Simulation summary

Co2Pt, thin film exposing the (001) face, ~11 Å thick, outermost Co replaced by Fe; HSE06 hybrid DFT; density of states N(E) averaged over approximately EF ± 0.2 eV 0.341 states/eV per atom; maximum local spin moment 3.439 μ_B
MgScZr (space group #129), (001)-oriented surface, 13.4 Å thin film; GGA-PBEsol; density of states N(E) averaged over approximately EF ± 0.2 eV 1.149 states/eV per atom
Sr3ZnIn (space group #63), (010)-oriented surface, 10.8 Å thin film; r2SCAN meta-GGA; density of states N(E) averaged over approximately EF ± 0.2 eV 0.699 states/eV per atom
WSnS2Te2 (space group #8), nanosheet, number of layers: 1; rVV10; density of states N(E) averaged over approximately EF ± 0.2 eV 0.456 states/eV per atom
TaMoS4 (space group Pmma), sheet, 2 layers; vdW-DF3-opt2; density of states N(E) averaged over approximately EF ± 0.2 eV 0.474 states/eV per atom
PtAg2Cu3 (space group #160); r2SCAN meta-GGA; density of states N(E) averaged over approximately EF ± 0.2 eV 0.324 states/eV per atom
Sc3CuAl2 (space group P4/mmm); vdW-DF3-opt2; density of states N(E) averaged over approximately EF ± 0.2 eV 0.695 states/eV per atom
TiTa2NbC4 (space group #99); r2SCAN meta-GGA; density of states N(E) averaged over approximately EF ± 0.2 eV 0.327 states/eV per atom